Relaxed structures from a DFT study of Zr substituting for Hf at the (101) twin boundary in monoclinic HfO2

They can include metastable forms and reference structures, such as a clean host or a free molecule. Learned potentials proposed many of the starting structures, and made any amorphous part.

A periodic cell (Hf79O160Zr), relaxed in r2SCAN:
240
Lattice="5.1817 7.9432 0 -5.1817 7.9432 0 0 0 33.8204" pbc="T T T"
Hf -2.711 7.971 0.137
Hf 2.471 7.971 0.137
O -3.833 6.005 0.198
O 1.349 6.005 0.198
O -1.039 9.149 0.317
O 4.143 9.149 0.316
O -1.592 6.897 1.509
O 3.589 6.897 1.509
O 1.249 3.833 1.575
Hf -0.187 5.455 1.641
O 1.249 11.776 1.575
Hf -0.186 13.398 1.641
Hf 0.201 2.01 1.751
O -1.369 3.71 1.835
Hf 0.201 9.953 1.751
O -1.369 11.653 1.835
O -3.613 8.42 1.918
O 1.569 8.42 1.918
O -0.994 8.971 3.141
O 4.188 8.971 3.141
O 1.279 5.882 3.164
O 1.279 13.825 3.164
Hf -2.362 7.481 3.37
Hf 2.821 7.482 3.37
Hf 2.388 4.052 3.459
Hf 2.388 11.994 3.46
O 0.976 2.591 3.69
O -1.246 5.67 3.667
O 0.975 10.533 3.69
O -1.246 13.614 3.667
O -1.637 3.037 4.816
O -3.854 7.927 4.841
O 1.328 7.927 4.84
O -1.637 10.981 4.815
Hf -0.211 1.604 5.036
Hf -0.211 9.546 5.035
Hf 0.228 6.106 5.145
Hf 0.227 14.049 5.147
O -1.326 7.722 5.336
O 3.855 7.723 5.336
O 1.692 4.71 5.366
O 1.692 12.654 5.366
O 1.274 2.042 6.529
O -0.891 5.05 6.508
O 1.275 9.987 6.528
O -0.891 12.995 6.509
Hf -2.356 3.659 6.729
Hf -2.355 11.602 6.726
Hf -2.802 8.166 6.828
Hf 2.38 8.166 6.828
O -1.249 9.781 7.019
O 3.933 9.781 7.021
O -4.274 6.782 7.059
O 0.908 6.782 7.057
O 1.344 4.101 8.208
O -1.683 7.098 8.181
O 3.502 7.098 8.181
O 1.346 12.05 8.207
Hf -0.209 5.714 8.414
Hf -0.203 13.656 8.419
Hf 0.234 2.277 8.507
Hf 0.236 10.222 8.503
O -1.319 3.889 8.719
O -3.48 8.828 8.741
O 1.705 8.831 8.739
O -1.316 11.832 8.712
O -3.907 6.148 9.909
O 1.274 6.149 9.895
O -0.885 9.155 9.86
O 4.292 9.162 9.866
Hf -2.357 7.768 10.095
Hf 2.829 7.766 10.09
Hf -2.798 4.337 10.204
Hf 2.382 4.334 10.188
O 0.937 2.921 10.411
O -1.253 5.95 10.392
O 0.93 10.879 10.403
O -1.249 13.893 10.398
O -1.644 3.304 11.572
O -3.828 8.199 11.599
O 1.355 8.193 11.59
O -1.641 11.251 11.56
Hf -0.198 1.888 11.778
Hf -0.192 9.83 11.769
Hf 0.224 6.379 11.887
Hf 0.227 14.33 11.913
O 1.634 4.93 12.09
O -1.301 8.009 12.082
O 3.891 8.014 12.075
O 1.65 12.899 12.13
O -0.975 5.419 13.236
O 1.296 10.294 13.188
O 1.278 2.318 13.257
O -1.013 13.416 13.256
Hf -2.38 11.887 13.444
Hf -2.371 3.922 13.474
Hf 2.398 8.417 13.54
Hf -2.798 8.432 13.557
O -1.244 10.044 13.744
O -1.251 2.086 13.772
O 1.041 6.914 13.773
O -4.204 6.983 13.822
O -1.548 7.503 15.024
O 1.373 4.292 15.11
Hf -0.166 5.976 15.173
O 3.529 7.535 15.185
O 1.487 9.031 15.246
O 1.387 12.158 15.2
Hf -0.291 13.987 15.229
Hf 0.23 2.546 15.287
O -1.227 4.161 15.325
Hf 0.153 10.5 15.257
O -1.281 12.094 15.28
O -3.516 9.066 15.414
O -4.123 6.808 16.616
O 0.992 6.883 16.645
O -1.305 2.052 16.709
Hf -2.472 7.946 16.79
O -1.27 9.982 16.751
Zr 2.43 8.36 16.903
Hf -2.428 3.965 17.036
O -1.333 5.894 17.129
Hf -2.41 11.898 17.058
O 1.073 2.767 17.239
O -1.129 13.589 17.196
O 1.274 10.374 17.273
O 1.629 5.051 18.4
O 3.911 8.087 18.435
O 1.555 12.89 18.389
O -1.245 8.102 18.478
Hf 0.191 14.393 18.544
Hf 0.194 6.45 18.567
Hf -0.162 1.96 18.664
Hf -0.198 9.911 18.712
O -1.549 3.495 18.847
O -3.801 8.232 18.765
O 1.351 8.208 18.846
O -1.597 11.384 18.888
O 0.984 2.973 20.062
O -1.274 6.039 20.075
O 3.923 6.038 20.091
O 0.994 10.896 20.078
Hf -2.803 4.428 20.273
Hf 2.372 4.438 20.293
Hf -2.384 7.865 20.375
Hf 2.827 7.856 20.389
O -3.912 6.235 20.564
O 1.255 6.236 20.592
O -0.93 9.287 20.628
O 4.248 9.298 20.602
O -3.516 8.899 21.731
O 1.679 8.895 21.742
O -1.317 3.99 21.757
O -1.316 11.931 21.762
Hf 0.225 2.376 21.956
Hf 0.234 10.312 21.971
Hf -0.216 5.815 22.066
Hf -0.203 13.75 22.062
O 1.341 4.197 22.261
O -1.694 7.192 22.289
O 3.502 7.194 22.297
O 1.344 12.144 22.258
O -1.256 1.937 23.448
O -4.282 6.884 23.42
O 0.896 6.886 23.424
O -1.256 9.878 23.453
Hf -2.806 8.267 23.645
Hf 2.377 8.265 23.648
Hf -2.363 3.761 23.748
Hf -2.363 11.702 23.748
O 1.266 2.147 23.938
O 1.266 10.092 23.944
O -0.878 5.13 23.982
O -0.876 13.073 23.98
O 1.714 4.847 25.097
O -1.327 7.826 25.13
O 3.858 7.827 25.131
O 1.714 12.789 25.097
Hf 0.226 6.22 25.333
Hf 0.226 14.163 25.331
Hf -0.213 1.712 25.426
Hf -0.215 9.653 25.429
O -3.844 8.046 25.628
O 1.339 8.046 25.631
O -1.699 3.087 25.662
O -1.699 11.031 25.663
O 0.893 2.798 26.777
O -1.253 5.783 26.822
O 0.893 10.741 26.779
O -1.253 13.727 26.821
Hf 2.376 4.173 27.01
Hf 2.376 12.115 27.01
Hf -2.363 7.605 27.112
Hf 2.82 7.606 27.113
O 1.27 5.995 27.31
O -0.891 8.993 27.335
O 4.292 8.994 27.334
O 1.27 13.938 27.309
O -1.331 3.733 28.505
O -3.488 8.672 28.47
O 1.694 8.672 28.471
O -1.331 11.676 28.505
Hf 0.223 2.118 28.692
Hf 0.223 10.061 28.693
Hf -0.215 5.558 28.804
Hf -0.214 13.501 28.804
O 1.324 3.941 28.997
O -1.646 6.988 29.025
O 3.536 6.988 29.025
O 1.324 11.884 28.997
O -4.213 6.556 30.146
O 0.968 6.556 30.146
O -1.249 9.629 30.173
O 3.933 9.629 30.173
Hf -2.796 8.013 30.378
Hf 2.386 8.013 30.378
Hf -2.364 11.442 30.468
Hf 2.818 11.442 30.468
O -0.994 4.987 30.699
O -3.905 9.845 30.673
O 1.276 9.845 30.673
O -0.994 12.93 30.698
O 1.569 4.444 31.919
O 1.569 12.388 31.919
O -1.372 7.675 32.007
O 3.81 7.675 32.007
Hf 0.2 5.977 32.086
Hf 0.2 13.92 32.086
Hf -0.188 1.478 32.197
Hf -0.188 9.421 32.197
O -1.594 2.92 32.329
O -3.934 7.801 32.261
O 1.248 7.801 32.261
O -1.594 10.864 32.329
O -1.038 5.175 33.523
O -1.038 13.118 33.523
O -3.833 9.975 33.639
O 1.348 9.975 33.639
Hf 2.472 3.998 33.7
Hf 2.472 11.942 33.7

A periodic cell (Hf79O160Zr), relaxed in r2SCAN:
240
Lattice="5.1817 7.9432 0 -5.1817 7.9432 0 0 0 33.8204" pbc="T T T"
O -3.858 6.018 0.213
O 1.323 6.018 0.213
Hf -2.735 7.984 0.153
Hf 2.446 7.984 0.153
O -1.064 9.162 0.331
O 4.118 9.162 0.331
O -1.619 6.908 1.524
O 3.563 6.908 1.524
O 1.224 3.845 1.591
O 1.224 11.788 1.591
Hf -0.212 5.466 1.656
Hf -0.212 13.409 1.656
Hf 0.175 2.021 1.767
O -1.395 3.721 1.849
Hf 0.175 9.965 1.767
O -1.395 11.664 1.849
O -3.638 8.432 1.934
O 1.544 8.432 1.934
O 1.253 5.892 3.181
O -1.019 8.979 3.156
O 4.163 8.979 3.156
O 1.253 13.835 3.181
Hf -2.388 7.49 3.386
Hf 2.794 7.49 3.386
Hf 2.362 4.061 3.476
Hf 2.362 12.004 3.476
O 0.947 2.602 3.707
O -1.273 5.679 3.683
O 0.947 10.545 3.707
O -1.273 13.622 3.683
O -1.666 3.041 4.831
O -1.666 10.984 4.831
O -3.88 7.934 4.857
O 1.301 7.934 4.857
Hf -0.238 1.609 5.051
Hf -0.238 9.552 5.051
Hf 0.2 6.112 5.162
Hf 0.2 14.055 5.162
O 1.668 4.72 5.383
O -1.354 7.728 5.351
O 3.828 7.728 5.351
O 1.668 12.663 5.383
O 1.247 2.047 6.545
O -0.915 5.051 6.523
O 1.247 9.991 6.545
O -0.915 12.994 6.523
Hf -2.384 3.661 6.743
Hf -2.384 11.604 6.743
Hf -2.828 8.169 6.845
Hf 2.353 8.169 6.845
O -1.275 9.783 7.036
O 3.906 9.783 7.036
O -4.306 6.791 7.077
O 0.875 6.791 7.077
O 1.317 4.104 8.226
O -1.716 7.092 8.196
O 3.466 7.092 8.195
O 1.317 12.047 8.226
Hf -0.235 5.712 8.431
Hf -0.235 13.655 8.431
Hf 0.206 2.278 8.523
Hf 0.206 10.221 8.523
O -1.346 3.886 8.728
O -1.346 11.829 8.728
O -3.495 8.841 8.759
O 1.686 8.841 8.758
O 1.246 6.15 9.918
O -3.936 6.15 9.918
O -0.905 9.141 9.877
O 4.277 9.142 9.877
Hf -2.383 7.763 10.109
Hf 2.8 7.763 10.108
Hf 2.355 4.329 10.211
Hf 2.355 12.272 10.211
O 0.886 2.939 10.431
O -1.277 5.942 10.409
O 0.885 10.882 10.43
O -1.277 13.884 10.409
O -1.697 3.269 11.571
O -3.857 8.204 11.604
O 1.324 8.203 11.603
O -1.699 11.212 11.572
Hf -0.229 1.877 11.792
Hf -0.23 9.821 11.791
Hf 0.207 6.379 11.903
Hf 0.209 14.322 11.904
O 1.637 4.949 12.124
O -1.331 7.999 12.097
O 3.852 7.998 12.095
O 1.638 12.892 12.123
O -0.979 5.387 13.246
O -0.974 13.327 13.248
O 1.244 2.312 13.272
O 1.244 10.258 13.266
Hf -2.393 3.926 13.479
Hf -2.393 11.872 13.479
Hf -2.824 8.442 13.569
Hf 2.358 8.441 13.563
O -1.281 2.095 13.775
O -4.192 6.953 13.799
O 0.987 6.952 13.799
O -1.282 10.039 13.775
O -1.577 7.5 15.023
O 3.607 7.494 15.012
O 1.362 4.272 15.107
O 1.361 12.21 15.109
Hf -0.21 5.967 15.186
Hf -0.203 13.907 15.188
Hf 0.184 2.526 15.301
Hf 0.18 10.466 15.3
O -1.259 4.145 15.361
O -3.592 9.026 15.43
O 1.587 9.025 15.415
O -1.258 12.085 15.363
O -4.149 6.774 16.627
O 1.016 6.778 16.63
O -1.351 9.914 16.745
O 3.836 9.928 16.745
Hf -2.479 7.948 16.804
Zr 2.7 7.948 16.804
Hf -2.474 3.974 17.064
O -1.359 5.938 17.125
O 3.84 5.93 17.125
Hf -2.472 11.915 17.066
O 1.038 2.797 17.242
O 1.041 10.727 17.241
O 1.592 5.056 18.433
O 1.583 12.989 18.435
O -1.259 8.113 18.502
O 3.926 8.116 18.507
Hf 0.176 6.49 18.573
Hf 0.181 14.435 18.568
Hf -0.204 1.997 18.68
Hf -0.205 9.934 18.68
O -1.574 3.53 18.847
O -3.819 8.239 18.762
O 1.352 8.234 18.783
O -1.574 11.468 18.847
O 0.987 2.982 20.068
O -1.286 6.068 20.094
O 3.898 6.068 20.093
O 0.987 10.922 20.07
Hf -2.827 4.468 20.298
Hf 2.357 4.468 20.298
Hf -2.396 7.899 20.388
Hf 2.787 7.899 20.392
O -3.94 6.28 20.595
O 1.241 6.274 20.599
O -0.979 9.357 20.62
O 4.201 9.36 20.619
O -3.548 8.918 21.744
O 1.634 8.917 21.747
O -1.334 4.026 21.77
O -1.333 11.969 21.77
Hf 0.205 2.407 21.965
Hf 0.205 10.349 21.964
Hf -0.232 5.847 22.077
Hf -0.232 13.79 22.075
O 1.322 4.228 22.265
O -1.7 7.24 22.297
O 3.482 7.239 22.297
O 1.322 12.173 22.264
O -4.298 6.908 23.436
O 0.884 6.908 23.438
O -1.279 1.969 23.459
O -1.279 9.912 23.459
Hf -2.829 8.298 23.656
Hf 2.352 8.298 23.658
Hf -2.385 3.79 23.759
Hf -2.385 11.733 23.759
O 1.244 2.176 23.949
O 1.244 10.12 23.95
O -0.907 5.167 23.991
O -0.907 13.111 23.99
O 1.685 4.867 25.109
O -1.348 7.856 25.139
O 3.834 7.856 25.14
O 1.685 12.811 25.109
Hf 0.204 6.247 25.345
Hf 0.204 14.191 25.344
Hf -0.237 1.739 25.437
Hf -0.237 9.682 25.437
O -3.866 8.074 25.642
O 1.315 8.074 25.642
O -1.718 3.118 25.672
O -1.718 11.062 25.672
O 0.874 2.818 26.791
O -1.277 5.809 26.832
O 0.874 10.761 26.791
O -1.277 13.752 26.832
Hf 2.352 4.197 27.023
Hf 2.352 12.139 27.022
Hf -2.386 7.631 27.125
Hf 2.796 7.631 27.125
O 1.246 6.018 27.323
O -0.917 9.021 27.345
O 4.265 9.021 27.345
O 1.246 13.961 27.322
O -1.355 3.756 28.517
O -3.515 8.69 28.484
O 1.667 8.691 28.484
O -1.355 11.699 28.517
Hf 0.199 2.139 28.705
Hf 0.199 10.083 28.705
Hf -0.239 5.58 28.817
Hf -0.238 13.523 28.816
O 1.3 3.961 29.01
O -1.667 7.012 29.037
O 3.514 7.011 29.037
O 1.3 11.904 29.01
O -4.236 6.573 30.161
O 0.946 6.573 30.161
O -1.273 9.649 30.185
O 3.909 9.649 30.185
Hf -2.82 8.031 30.392
Hf 2.362 8.031 30.392
Hf -2.388 11.461 30.482
Hf 2.793 11.461 30.482
O 1.252 1.92 30.687
O -1.019 5.006 30.712
O 1.252 9.863 30.687
O -1.019 12.949 30.712
O 1.544 4.46 31.934
O 1.544 12.403 31.934
O -1.396 7.692 32.019
O 3.786 7.692 32.019
Hf 0.175 5.993 32.1
Hf 0.175 13.936 32.1
Hf -0.213 1.494 32.212
Hf -0.213 9.437 32.212
O -1.619 2.936 32.343
O -3.958 7.816 32.276
O 1.224 7.816 32.276
O -1.619 10.879 32.343
O -1.063 5.19 33.537
O -1.063 13.133 33.537
O 1.323 2.046 33.654
Hf 2.446 4.012 33.715
O 1.323 9.99 33.654
Hf 2.446 11.956 33.715

A slab (Hf79O160Zr), relaxed in r2SCAN:
240
Lattice="5.1817 7.9432 0 -5.1817 7.9432 0 0 0 45.93" pbc="T T F"
O 1.065 3.15 6.501
O 1.065 11.093 6.501
O -1.449 6.026 6.73
O 3.732 6.026 6.73
O -1.14 9.261 6.88
O 4.041 9.261 6.88
Hf -2.926 4.56 7.125
Hf 2.255 4.56 7.125
O -3.972 6.281 7.212
O 1.21 6.281 7.213
Hf -2.394 7.77 7.196
Hf 2.788 7.77 7.196
Hf 0.058 2.321 8.062
Hf 0.058 10.264 8.061
O -1.364 3.968 8.317
O -3.667 8.893 8.334
O 1.515 8.893 8.334
O -1.364 11.911 8.317
Hf -0.239 5.831 8.656
Hf -0.239 13.774 8.656
O 1.276 4.218 8.88
O -1.635 7.327 8.939
O 3.547 7.328 8.939
O 1.277 12.161 8.88
O -1.221 1.948 9.982
O -4.265 6.869 10.016
O 0.917 6.869 10.016
O -1.221 9.891 9.982
Hf -2.86 8.334 10.334
Hf 2.322 8.334 10.334
Hf -2.374 3.703 10.362
Hf -2.374 11.646 10.362
O -0.955 5.188 10.533
O -0.955 13.131 10.532
O 1.357 2.154 10.68
O 1.357 10.097 10.68
O 1.665 4.803 11.705
O -1.358 7.856 11.735
O 3.823 7.856 11.735
O 1.665 12.746 11.705
Hf 0.21 6.192 11.919
Hf 0.21 14.135 11.919
Hf -0.207 1.728 12.009
Hf -0.207 9.671 12.009
O -3.881 8.006 12.247
O 1.301 8.006 12.247
O -1.639 3.143 12.253
O -1.639 11.087 12.253
O 0.923 2.759 13.4
O -1.262 5.79 13.416
O 0.923 10.702 13.4
O -1.262 13.733 13.416
Hf 2.366 4.167 13.619
Hf 2.366 12.11 13.619
Hf -2.366 7.604 13.727
Hf 2.816 7.604 13.727
O 1.265 5.97 13.919
O -0.921 9.017 13.93
O 4.261 9.017 13.93
O 1.264 13.913 13.919
O -1.336 3.731 15.11
O -3.517 8.634 15.087
O 1.664 8.634 15.087
O -1.336 11.674 15.11
Hf 0.215 2.103 15.299
Hf 0.215 10.046 15.299
Hf -0.218 5.548 15.413
Hf -0.218 13.491 15.413
O 1.316 3.924 15.611
O -1.637 6.99 15.629
O 3.544 6.99 15.629
O 1.316 11.867 15.611
O -4.208 6.524 16.763
O 0.974 6.524 16.763
O -1.262 9.618 16.78
O 3.92 9.618 16.78
Hf -2.805 7.996 16.992
Hf 2.377 7.996 16.992
Hf -2.373 11.429 17.079
Hf 2.809 11.429 17.079
O -1.008 4.978 17.308
O -3.914 9.824 17.285
O 1.268 9.824 17.285
O -1.008 12.921 17.308
O 1.556 4.418 18.535
O 1.556 12.362 18.535
O -1.379 7.658 18.616
O 3.803 7.658 18.616
Hf 0.192 5.955 18.699
Hf 0.192 13.898 18.699
Hf -0.196 1.46 18.809
Hf -0.196 9.403 18.809
O -1.601 2.903 18.941
O -3.943 7.779 18.875
O 1.239 7.779 18.875
O -1.601 10.846 18.941
O -1.048 5.154 20.136
O -1.048 13.097 20.136
Hf 2.462 3.975 20.314
O -3.842 9.951 20.253
O 1.34 9.952 20.253
Hf 2.462 11.918 20.314
O -3.842 5.981 20.633
O 1.34 5.981 20.633
Hf -2.719 7.948 20.572
Hf 2.462 7.948 20.572
O -1.048 9.127 20.75
O 4.133 9.127 20.75
O -1.602 6.873 21.944
O 3.579 6.873 21.944
O 1.239 3.808 22.01
O 1.239 11.751 22.011
Hf -0.197 5.43 22.075
Hf -0.197 13.373 22.075
Hf 0.191 1.985 22.187
Hf 0.191 9.928 22.187
O -1.38 3.685 22.269
O -1.38 11.628 22.269
O -3.622 8.395 22.353
O 1.56 8.396 22.353
O 1.268 5.855 23.6
O -1.003 8.942 23.576
O 4.179 8.941 23.576
O 1.268 13.798 23.6
Hf -2.372 7.454 23.805
Hf 2.809 7.454 23.805
Hf 2.378 4.024 23.896
Hf 2.378 11.967 23.896
O 0.962 2.566 24.127
O -1.257 5.642 24.102
O 0.962 10.509 24.127
O -1.257 13.585 24.102
O -1.652 3.003 25.251
O -3.865 7.898 25.277
O 1.317 7.898 25.277
O -1.652 10.946 25.251
Hf -0.222 1.573 25.471
Hf -0.222 9.516 25.471
Hf 0.215 6.076 25.582
Hf 0.216 14.019 25.582
O 1.684 4.685 25.804
O -1.339 7.692 25.771
O 3.843 7.692 25.772
O 1.684 12.628 25.804
O -0.899 5.013 26.942
O -0.899 12.956 26.942
O 1.262 2.01 26.965
O 1.262 9.954 26.965
Hf -2.369 11.567 27.164
Hf 2.812 11.567 27.164
Hf -2.813 8.133 27.266
Hf 2.369 8.133 27.266
O -4.294 6.758 27.496
O 0.888 6.758 27.496
O -1.259 9.745 27.457
O 3.922 9.745 27.457
O 1.332 4.064 28.646
O -1.705 7.05 28.617
O 3.476 7.051 28.616
O 1.332 12.007 28.646
Hf -0.22 5.675 28.849
Hf -0.22 13.618 28.849
Hf 0.219 2.242 28.944
Hf 0.22 10.185 28.944
O -1.331 3.849 29.148
O -1.331 11.792 29.148
O -3.475 8.812 29.18
O 1.706 8.812 29.181
O -3.923 6.115 30.329
O 1.259 6.114 30.329
O -0.885 9.096 30.299
O 4.296 9.096 30.299
Hf -2.375 7.724 30.531
Hf 2.806 7.724 30.531
Hf 2.373 4.289 30.635
Hf 2.374 12.232 30.635
O -1.259 5.904 30.833
O -1.259 13.847 30.833
O 0.889 2.912 30.859
O 0.889 10.855 30.859
O -1.699 3.216 31.989
O -3.849 8.153 32.015
O 1.332 8.152 32.016
O -1.7 11.157 31.988
Hf -0.221 1.834 32.205
Hf -0.221 9.777 32.205
Hf 0.222 6.344 32.315
Hf 0.223 14.288 32.312
O 1.686 4.953 32.536
O -1.33 7.958 32.523
O 3.851 7.959 32.523
O 1.687 12.897 32.536
O 1.286 2.241 33.687
O -0.933 5.296 33.678
O 1.287 10.183 33.688
O -0.934 13.238 33.673
Hf -2.384 3.9 33.92
Hf -2.386 11.841 33.919
Hf -2.801 8.368 34.016
Hf 2.381 8.367 34.016
O -1.234 2.086 34.197
O -4.264 6.985 34.227
O 0.919 6.983 34.23
O -1.233 10.029 34.195
O 1.243 4.326 35.26
O 1.243 12.271 35.256
O -1.641 7.354 35.396
O 3.539 7.351 35.395
Hf 0.266 2.565 35.6
Hf -0.213 5.878 35.575
Hf 0.269 10.509 35.598
Hf -0.214 13.819 35.567
O -3.508 9.044 35.917
O 1.671 9.038 35.918
O -1.365 12.06 35.948
O -1.364 4.12 35.953
O -0.963 1.551 36.99
O -3.869 6.39 37.049
O -0.957 9.496 36.988
O 1.321 6.374 37.059
Hf -2.354 8.003 37.277
Hf 2.821 7.993 37.276
O 1.071 3.118 37.599
O -1.232 6.146 37.61
O 3.957 6.139 37.608
O 1.077 11.063 37.595
Hf 2.531 4.491 37.847
Hf -2.651 4.492 37.861
Hf -0.205 1.994 38.733
O -3.809 8.45 38.716
O 1.374 8.451 38.721
Hf -0.202 9.943 38.733
Zr 0.327 6.718 38.844
Hf 0.332 14.671 38.805
O -1.446 3.498 39.046
O -1.447 11.44 39.035
O -1.158 8.211 39.208
O 4.033 8.192 39.202
O 1.546 5.311 39.435
O 1.529 13.266 39.427

A slab (Hf79O160Zr), relaxed in r2SCAN:
240
Lattice="5.1817 7.9432 0 -5.1817 7.9432 0 0 0 45.93" pbc="T T F"
O 1.063 3.15 6.5
O 1.063 11.094 6.5
O -1.451 6.026 6.73
O 3.731 6.026 6.73
O -1.143 9.262 6.878
O 4.038 9.262 6.878
Hf -2.928 4.56 7.125
Hf 2.254 4.56 7.125
O -3.973 6.281 7.212
O 1.209 6.281 7.212
Hf -2.396 7.77 7.195
Hf 2.786 7.77 7.195
Hf 0.056 2.321 8.06
Hf 0.056 10.264 8.06
O -1.365 3.968 8.317
O -3.669 8.893 8.334
O 1.513 8.893 8.334
O -1.365 11.912 8.317
Hf -0.241 5.831 8.655
Hf -0.241 13.774 8.655
O 1.275 4.218 8.88
O -1.634 7.331 8.938
O 3.548 7.331 8.938
O 1.275 12.162 8.88
O -1.222 1.949 9.981
O -4.265 6.868 10.015
O 0.917 6.868 10.015
O -1.222 9.892 9.981
Hf -2.861 8.335 10.333
Hf 2.321 8.335 10.333
Hf -2.375 3.704 10.362
Hf -2.375 11.647 10.362
O -0.958 5.19 10.532
O -0.958 13.133 10.532
O 1.356 2.154 10.68
O 1.356 10.097 10.68
O 1.662 4.802 11.705
O -1.36 7.857 11.735
O 3.822 7.857 11.735
O 1.662 12.745 11.705
Hf 0.209 6.192 11.918
Hf 0.209 14.136 11.918
Hf -0.208 1.728 12.009
Hf -0.208 9.671 12.009
O -3.882 8.006 12.246
O 1.299 8.007 12.246
O -1.64 3.144 12.252
O -1.64 11.087 12.252
O 0.923 2.759 13.4
O -1.263 5.79 13.416
O 0.923 10.702 13.4
O -1.263 13.733 13.416
Hf 2.365 4.167 13.619
Hf 2.364 12.11 13.619
Hf -2.367 7.604 13.726
Hf 2.815 7.604 13.726
O 1.264 5.97 13.919
O -0.922 9.017 13.93
O 4.26 9.017 13.93
O 1.264 13.913 13.919
O -1.337 3.731 15.109
O -3.518 8.634 15.087
O 1.663 8.634 15.087
O -1.337 11.674 15.109
Hf 0.214 2.103 15.299
Hf 0.214 10.046 15.299
Hf -0.219 5.548 15.412
Hf -0.219 13.491 15.412
O 1.315 3.924 15.611
O -1.639 6.99 15.628
O 3.543 6.99 15.628
O 1.315 11.867 15.611
O -4.209 6.525 16.762
O 0.973 6.525 16.762
O -1.262 9.618 16.78
O 3.919 9.618 16.78
Hf -2.806 7.996 16.991
Hf 2.376 7.996 16.991
Hf -2.374 11.429 17.079
Hf 2.808 11.429 17.079
O -1.009 4.978 17.308
O -3.914 9.824 17.285
O 1.267 9.824 17.285
O -1.009 12.921 17.308
O 1.555 4.419 18.535
O 1.555 12.362 18.535
O -1.379 7.658 18.616
O 3.803 7.659 18.616
Hf 0.191 5.955 18.699
Hf 0.191 13.899 18.699
Hf -0.197 1.46 18.809
Hf -0.197 9.403 18.809
O -1.602 2.903 18.94
O -3.943 7.779 18.875
O 1.239 7.779 18.875
O -1.602 10.846 18.94
O -1.049 5.155 20.136
O -1.049 13.098 20.136
Hf 2.462 3.975 20.314
O -3.842 9.952 20.253
O 1.339 9.952 20.253
Hf 2.462 11.918 20.314
O -3.843 5.981 20.633
O 1.339 5.981 20.633
Hf -2.72 7.948 20.572
Hf 2.462 7.948 20.572
O -1.049 9.127 20.749
O 4.133 9.127 20.749
O -1.603 6.873 21.944
O 3.579 6.873 21.944
O 1.239 3.808 22.01
O 1.239 11.751 22.01
Hf -0.197 5.43 22.075
Hf -0.197 13.373 22.075
Hf 0.19 1.985 22.187
Hf 0.19 9.928 22.187
O -1.38 3.685 22.269
O -1.38 11.628 22.269
O -3.622 8.395 22.353
O 1.559 8.395 22.353
O 1.268 5.855 23.6
O -1.003 8.942 23.576
O 4.178 8.942 23.576
O 1.268 13.798 23.6
Hf -2.373 7.454 23.805
Hf 2.809 7.454 23.805
Hf 2.377 4.024 23.896
Hf 2.377 11.967 23.896
O 0.961 2.566 24.127
O -1.257 5.642 24.102
O 0.961 10.509 24.127
O -1.257 13.585 24.102
O -1.653 3.003 25.251
O -3.865 7.898 25.277
O 1.317 7.897 25.276
O -1.653 10.946 25.251
Hf -0.222 1.573 25.471
Hf -0.222 9.516 25.471
Hf 0.215 6.076 25.581
Hf 0.215 14.019 25.582
O 1.684 4.685 25.804
O -1.339 7.692 25.771
O 3.843 7.692 25.771
O 1.684 12.628 25.804
O -0.899 5.012 26.942
O -0.899 12.955 26.942
O 1.262 2.01 26.965
O 1.262 9.953 26.965
Hf -2.37 11.567 27.163
Hf 2.812 11.567 27.164
Hf -2.813 8.133 27.266
Hf 2.369 8.133 27.266
O -4.294 6.758 27.496
O 0.888 6.758 27.496
O -1.259 9.745 27.457
O 3.922 9.745 27.457
O 1.332 4.064 28.646
O -1.706 7.051 28.616
O 3.476 7.05 28.616
O 1.332 12.007 28.647
Hf -0.22 5.675 28.849
Hf -0.22 13.618 28.849
Hf 0.219 2.242 28.944
Hf 0.22 10.185 28.944
O -1.331 3.849 29.149
O -1.331 11.792 29.148
O -3.476 8.812 29.181
O 1.706 8.812 29.18
O -3.922 6.114 30.33
O 1.259 6.115 30.329
O -0.885 9.096 30.299
O 4.296 9.096 30.299
Hf -2.375 7.724 30.531
Hf 2.806 7.723 30.531
Hf 2.373 4.288 30.635
Hf 2.373 12.232 30.637
O -1.259 5.905 30.832
O -1.258 13.847 30.833
O 0.889 2.912 30.859
O 0.889 10.856 30.859
O -1.7 3.214 31.99
O -3.85 8.152 32.016
O 1.333 8.155 32.015
O -1.7 11.157 31.988
Hf -0.222 1.833 32.204
Hf -0.221 9.777 32.206
Hf 0.223 6.345 32.312
Hf 0.223 14.286 32.314
O 1.688 4.954 32.535
O -1.331 7.96 32.522
O 3.851 7.956 32.523
O 1.685 12.895 32.539
O 1.286 2.241 33.686
O -0.935 5.298 33.67
O 1.285 10.185 33.69
O -0.933 13.236 33.677
Hf -2.384 3.897 33.922
Hf -2.385 11.841 33.919
Hf -2.803 8.367 34.015
Hf 2.381 8.369 34.016
O -1.234 2.082 34.194
O -4.264 6.983 34.229
O 0.919 6.986 34.227
O -1.234 10.028 34.198
O 1.247 4.328 35.255
O 1.247 12.268 35.272
O -1.646 7.35 35.394
O 3.54 7.353 35.4
Hf 0.267 2.569 35.596
Hf -0.214 5.874 35.566
Hf 0.264 10.508 35.603
Hf -0.216 13.818 35.57
O -1.349 4.113 35.935
O -3.51 9.042 35.918
O 1.673 9.044 35.919
O -1.363 12.059 35.954
O -0.963 1.56 36.995
O 1.315 6.389 37.05
O -0.962 9.489 36.994
O -3.881 6.402 37.056
Hf -2.359 7.995 37.272
Hf 2.824 8.002 37.277
O 1.07 3.123 37.595
O -1.223 6.143 37.604
O 3.949 6.138 37.618
O 1.06 11.048 37.608
Zr -2.658 4.477 37.88
Hf 2.53 4.491 37.866
Hf -0.193 1.995 38.735
O 1.373 8.448 38.721
O -3.804 8.455 38.725
Hf -0.215 9.928 38.744
Hf 0.332 6.726 38.805
Hf 0.326 14.68 38.809
O -1.443 3.491 39.072
O -1.463 11.424 39.051
O -1.151 8.184 39.208
O 4.034 8.199 39.202
O 1.523 5.316 39.428
O 1.506 13.262 39.44
